compound	case	method	remark	result
a (100) superlattice of anatase TiO2 and HfO2	2 and 1 cation planes in turn, stress-free, space group Imma, the ideal anatase cell's axes	r²SCAN+rVV10	not checked against measurements; functionals give different space groups	lattice constant a 3.841 Å; lattice constant b 3.873 Å; lattice constant c 9.853 Å; volume per formula unit 36.64 Å³
wurtzite Al0.67Sc0.33N(0001) capacitor with short-circuited Mo(110) electrodes	8 cation planes thick, ordered alloy with zigzag chains of the rarer cation, bcc Mo strained to fit the film, abrupt single-domain model, with Al in place of the metal of the electrode's first plane at its top interface, polarized away from the top interface	PBEsol on r²SCAN+rVV10 geometries	the same calculation in HSE06 missed its lab check; an electrode reconstructed	electron barrier (interface that the polarization points away from) 0.51 eV; electron barrier (interface that the polarization points toward) 1.21 eV; hole barrier (interface that the polarization points away from) 2.41 eV; hole barrier (interface that the polarization points toward) 1.71 eV
NH2/H-terminated AlN(10-10) (one NH2 per surface Al, one H per surface N)	reaction N-H* + N-Al(NH2)2* → (N)2Al(NH2)* + NH3 (condensation; following N-H* + AlMe3 → N-AlMe2* + CH4 and then N-AlMe2* + NH3 → N-AlMe(NH2)* + CH4 and then N-AlMe(NH2)* + NH3 → N-Al(NH2)2* + CH4; the grafted Al is bonded to one N and one NH2 of the surface), 0.93 nm² cell	r²SCAN+rVV10	not checked against measurements	reaction energy (to the separated products, at the best site found) 1.65 eV
(2×1) Si0.5Ge0.5(100) with one hydrogen atom chemisorbed on each atom of the surface dimers	etch step (*Si)GeF3 + HF(g) + H2O(g) → *SiH + GeF4(g) + H2O(g) (HF breaking the last Ge-Si back bond, with H2O as the proton's relay; once the site has reacted with 2 HF), at the Ge that starts bonded to F at 1.73, F at 1.75, F at 1.75 and Si at 2.39 Å, whose 2.39 Å bond breaks, 1.22 nm² cell	HSE06-D3(BJ)//r²SCAN+rVV10	r2SCAN+rVV10 missed its lab check on barriers; a lower path may exist; may include the relief of strain in an etched pit; one random arrangement of the alloy	reverse barrier (from the adsorbed products) 2.10 eV